Computed values

| Compound | Space group | Case | Functional | Remark | Result |
|---|---|---|---|---|---|
| CuCo6Pd | Amm2 | - | GGA-PBEsol | - | calculated band gap 0.00 eV |
| monoclinic strontium vanadium oxide SrV2O5 | P21/m | neutral O vacancy (next to 1 V), 32-atom host supercell | GGA-PBEsol | doubtful: it relaxed to a cell whose proportions differ from the given one's by over 8% | total magnetization of the cell 1.996 Bohr magnetons; maximum spin magnetic moment on a single atom 2.157 Bohr magnetons |
| orthorhombic GaTa4Te2Se2S4 | Imm2 | - | MS1 | - | enthalpy of formation -0.77 eV atom⁻¹ |
| trigonal barium iridium gallium oxide BaIrGaO6(11-20) surface | P312 | t_film = 7.8 Å | LDA | doubtful: it includes the strain energy of another functional's geometry | γ_surf 0.86 J/m^2 |
| rhombohedral WSTe | R3m | ultrathin sheet, 4 ML | r²SCAN+D3(BJ) | - | harmonic average of the effective mass of holes over crystal directions 0.473 m0 |
| rhombohedral gallium aluminum phosphide GaAl5P6 | R3 | - | B1WC | - | calculated widest DOS gap near the Fermi level EF 2.631 eV; calculated occupied-unoccupied gap 2.631 eV |
| rhombohedral YSiO(11-20) surface | R-3m | t_film = 9.4 Å | r²SCAN | - | workfunction 3.45 eV |
| trigonal scandium silver indium oxide ScAg2InO4(10-10) surface | P-3m1 | t_film = 14.0 Å | HSE | - | E_vac − E_CBM 4.11 eV |